Simulation summary

Mg₃Pt₄B₃ (I4̄3d, cubic); r²SCAN; Pt-5d N(E_F) per eV per Pt atom: 0.082; B-2p N(E_F) per eV per B atom: 0.16